{"formula": "MnCo6Pt", "sg": "P4/mmm", "xc": "PBEsol", "remark": "doubtful", "total magnetic moment per atom [μ_B/atom]": 0.66}
{"formula": "Hg4Te3Se", "sg": "P-43m", "case": "-0.8% uniaxial strain along [110]", "xc": "LDA", "ΔE vs. the undeformed cell [meV/atom]": 0.207, "longitudinal stress in uniaxial tension (+) or compression (−) [GPa]": -0.284}
{"formula": "Zr3TiO6S2", "sg": "Pm", "xc": "SevenNet-l3i5 (machine-learned potential)", "remark": "without LO-TO splitting", "top zone-centre optical mode [cm^-1]": 706}
{"formula": "Sb2S3", "case": "sheet", "xc": "PBE", "remark": "without LO-TO splitting", "top zone-centre optical mode [cm^-1]": 281}